{"compound": "Sc₂ZrN₃(001) surface", "space_group": "Immm", "system": "4.8 Å thick film", "method": "GGA-PBEsol", "surface energy [J/m2]": 3.0}
{"compound": "BaVS3", "space_group": "C2221", "system": "(110) surface, 5.7 Å film", "method": "MACE-MPA-0 (machine-learned potential)", "surface energy [J/m2]": 0.3}
{"compound": "Cd₄HgSeTe₄(100) surface", "space_group": "Imm2", "system": "4.5 Å thick film", "method": "PET-MAD-S 1.6 (machine-learned potential)", "surface energy [J/m2]": 0.2}
{"compound": "KBiSeTe", "space_group": "R3m", "system": "(11-20) surface, 10.9 Å film", "method": "HSE", "surface energy [J/m2]": 0.3}